Calculated properties

| Formula | System | Theory | Remark | Result |
|---|---|---|---|---|
| decomposition of surface-bound OOH to surface-bound O2 and hydrogen adatom on Cu(111) | - | RPBE//rev-vdW-DF2 | not checked against measurements | energy change of the surface reaction, each species adsorbed on its own 0.58 eV |
| the reaction cyclo[SiSiSi]* → SiSiSi* on Ru(10-15) | - | RPBE//rev-vdW-DF2 | not checked against measurements; an adsorbate's atoms are at most weakly bonded to each other | energy change of the surface reaction, each species adsorbed on its own -0.84 eV |
| CF2C(O)CC(CF3)O(a) → CC(CF3)O(a) + CF2CO(a) on the rhodium (211) surface | - | optB88-vdW//rev-vdW-DF2 | not checked against measurements | energy change of the surface reaction, each species adsorbed on its own -0.60 eV |
| decomposition of surface-bound MoN(CO)2 to surface-bound Mo(CO)2 and nitrogen adatom on Mo(110) | - | RPBE//rev-vdW-DF2 | this method puts whole depositions too far uphill | energy change of the surface reaction, each species adsorbed on its own 0.14 eV |
| native oxide of tungsten, modeled as amorphous WO3 with 4.1 OH per nm² | reaction [C2H3O2]* + Ru(tmm)(CO)3 → [C2H3O2]Ru(tmm)(CO)2* + CO (Ru(tmm)(CO)3 = tricarbonyl(trimethylenemethane)ruthenium) at a full inhibitor layer of acetic acid (bound by AcOH + OH* → C2H3O2* + H2O; 3.4 per nm²), less one molecule per cell,, lateral cell area: 1.46 nm² | HSE06-D3(BJ)//r2SCAN+rVV10 | not checked against measurements; one patch of a glass that a learned potential made | final-state energy with products adsorbed, relative to reactants at infinite separation 0.63 eV; ΔE_rxn (separated reactants → separated products) 0.96 eV |
| the reaction chd* → cyclo[CH2CHCHCHCHCH]* + H* on Al-terminated RuAl(100) | chd: 1,3-cyclohexadiene | r2SCAN+rVV10//rev-vdW-DF2 | not checked against measurements | energy change of the surface reaction, each species adsorbed on its own 0.38 eV |
| otherwise clean 2×1-reconstructed Si(001) with one P atom at the closest like top site that shares no bond with the site | reaction PH2* → PH* + H* (decomposition of an adsorbed fragment; the group's H moves to a surface Si atom that is two bonds from its site, and its P atom bonds to a surface Si atom that is bonded to its site) at the two atoms of one dimer (Si-PH2 and Si-H), 2.36 nm² slab cell | RPBE//r2SCAN+rVV10 | not checked against measurements; a bare dimer is flat rather than buckled in some state; its electronic state is in doubt | energy of reaction 0.18 eV |
| SiF4(ads) → SiF3(ads) + F(ads) on Si-terminated RhSi(011) (MnP type, axes b < a < c) | - | r2SCAN+rVV10//rev-vdW-DF2 | not checked against measurements | energy change of the surface reaction, each species adsorbed on its own -1.10 eV |
| elementary step BH3* + Cl* → BH2* + HCl* on Ir(111) | - | r2SCAN+rVV10//rev-vdW-DF2 | not checked against measurements | energy change of the surface reaction, each species adsorbed on its own 1.33 eV |
| reaction AlH(CH3)2Cl* + Rh(PF3)2* → Rh(CH3)(PF3)2* + AlH(CH3)Cl* on the Al/Rh-terminated RhAl(110) surface | - | optB88-vdW//rev-vdW-DF2 | this method puts whole depositions too far uphill; a bond is so stretched that an adsorbate may be little more than its pieces | energy change of the surface reaction, each species adsorbed on its own 0.37 eV |
| reaction Co(iPr-amd)2* → Co(CH3CH(CH2)NC(CH3)NCH(CH3)CH3)(iPr-amd)* + H* on Co/Si-terminated CoSi(100) | iPr-amd: N,N'-diisopropylacetamidinate | RPBE//rev-vdW-DF2 | this method puts whole depositions too far uphill; close to its periodic image, so may depend on the cell's size; may be bound too weakly, as this method favours another spin | energy change of the surface reaction, each species adsorbed on its own 0.05 eV |
| Si40O40N18C10H14 model of amorphous SiOCN with 11 at.% hydrogen | reaction Si-O + H2O → Si-OH + H-O of one molecule with one Si-O bond, site selected for a low-energy activated complex, Si–O distance 1.65 Å, first shell of 2 O and 2 N for the attacked Si and 2 Si for the leaving O, Si–O–Si = 134° | r2SCAN on r2SCAN+rVV10 geometries | the same calculation in r2SCAN+rVV10 missed its lab check on reaction energies; the glass is a bond-switching model | overall reaction energy from the free gas molecule and guest-free glass to the product (negative if downhill) -0.73 eV |
| amorphous HfO2 with 6.7 OH per nm² | reaction O-H* + HfCp(NMe2)3 → O-Hf(C5H5)(NMe2)2* + HNMe2 (HfCp(NMe2)3 = (cyclopentadienyl)tris(dimethylamido)hafnium) at a full inhibitor layer of butanethiol (bound by BuSH + OH* → C4H9S* + H2O; 3.3 per nm²), less one molecule per cell,, 1.19 nm² cell | ωB97M-V//r2SCAN+rVV10 | not checked against measurements; one patch of a glass that a learned potential made | final-state energy with products adsorbed, relative to reactants at infinite separation -1.42 eV |
| formation of Mo(NH)F2* and F* from Mo(NH)F3* on the Mo/N-terminated β-Mo2N(001) slab | - | optB88-vdW//rev-vdW-DF2 | this method puts whole depositions too far uphill | energy change of the surface reaction, each species adsorbed on its own 0.47 eV |
| amorphous SiO2 with 4.1 OH per 100 Å² of surface | reaction [C2H3O2]* + Ta(NMe2)5 → NMe2* + [C2H3O2]Ta(NMe2)4 (Ta(NMe2)5 = pentakis(dimethylamido)tantalum) at a full inhibitor layer of acetic acid (bound by AcOH + OH* → C2H3O2* + H2O; 3.4 per nm²), lateral cell area: 1.45 nm² | r2SCAN+rVV10 | not checked against measurements; one patch of a glass that a learned potential made; the slab has a lower form | final-state energy with products adsorbed, relative to reactants at infinite separation -1.60 eV; ΔE_rxn (separated reactants → separated products) -0.82 eV |
| reaction Ti(N(CH3)2)* → Ti* + N(CH3)2* on Al-terminated γ-TiAl(110) | - | r2SCAN+rVV10//rev-vdW-DF2 | this method puts whole depositions too far uphill; the energy of spin polarization is rev-vdW-DF2's; the slab's lower magnetic state isn't used | energy change of the surface reaction, each species adsorbed on its own 0.71 eV |